| formula | symmetry | system | theory | remark | result |
|---|---|---|---|---|---|
| beta-RbCuC2 | - | - | DFT-HSE06 | - | formation energy per atom 0.2 eV/atom |
| CrTi2MoN4 | R3m | at the lattice parameters of CrTi2ZrN4 | DFT-r2SCAN | doubtful | DOS near E_F (about ±0.2 eV) 0.444 states/eV per atom; degree of spin polarisation around E_F 4.99 %; largest on-site spin moment 2.545 Bohr magnetons |
| LiH3O2 | C2/m | -0.75% biaxial strain in the (001) plane | r2SCAN+D3(BJ) | - | energy difference ΔE with respect to the unstrained lattice 0.414 meV/atom; half-trace of the in-plane stress tensor (compression negative) -0.545 GPa |
| Na2CAs2 | I4/mmm | - | PET-MAD-S 1.6 (machine-learned potential) | without LO-TO splitting | highest Γ-point phonon frequency 1004 1/cm |
| ZrAu7 | Fm-3m | - | DFT-PBEsol | - | DOS near E_F (about ±0.2 eV) 0.771 states/eV per atom; polycrystalline shear modulus in the Voigt-Reuss-Hill approximation 28.13 GPa; Young's modulus (Voigt–Reuss–Hill average) 79.87 GPa; elastic modulus C11 190.6 GPa; elastic modulus C12 152.8 GPa; elastic modulus C44 36.74 GPa |
| SnMoS2Se2 | Pm | - | BEEF-vdW | - | cell volume per atom 25 Å³ per atom |
| Mn2Fe3Pt2Ni | Pmm2 | - | SevenNet-0 (machine-learned potential) | not the ground state; doubtful: it relaxed to a cell whose proportions differ from the given one's by over 8% | formation energy per atom -0.1 eV/atom |
| In5AlP4Sb2 | P3m1 | - | rVV10 | - | cell volume per atom 29 Å³ per atom |
| C4H20B4I2N2O6 | P-1 | pressure: 3 GPa | rVV10 | doubtful | hole conductivity effective mass (directional harmonic mean) 7.326 m_e |
| Nb2CuCS2 | P3m1 | - | DFT-PBEsol | - | cell volume per atom 14 Å³ per atom |
| Li4Ag | I4/m | - | SOGGA | - | DOS near E_F (about ±0.2 eV) 0.394 states/eV per atom |
| NbHfCN | R3m | - | DFT-PBEsol | - | formation energy per atom -1.3 eV/atom |
| LaYCu2O4 | P-3m1 | - | RPA@r2SCAN | - | formation energy per atom -2.5 eV/atom |
| ZnGaSnAs3 | Imm2 | - | PET-OMAD-S (machine-learned potential) | without LO-TO splitting | highest Γ-point phonon frequency 251 1/cm |
| B2 AgMg | Pm-3m | - | AM05 | without LO-TO splitting | highest Γ-point phonon frequency 211 1/cm |
| Ba2LaNbO6 | C2/m | [010]–[100] shear strain: +3% | DFT-r2SCAN | doubtful | hole conductivity effective mass (directional harmonic mean) 1.952 m_e |